{"formula": "InGaZnO₄ (amorphous, quench rate = 270 K/ps)", "case": "O atom (bonded to 1 In, 2 Ga and 1 Zn; 2.69 Å from the defect) at interstitial H (charge -1; as a hydroxyl; nearest metals Ga at 2.5 Å, Ga at 2.6 Å, Zn at 2.6 Å, In at 2.7 Å and Ga at 2.8 Å)", "xc": "DFT-r2SCAN", "remark": "not checked against measurements; a learned potential made the glass; it may ionize in a larger cell; metals trap two of the electrons, and in HSE06 such forms are almost never as stable as charge +1; includes a lasting rearrangement of the glass; without the cell's charged background, about 0.2 eV higher per unit of positive charge; with the core hole its sign may differ", "initial-state O 1s binding-energy shift (relative to its element's mean in the defect-free film) [eV]": 0.33, "initial-state O 1s binding-energy shift (relative to the same atom without the defect) [eV]": 0.00}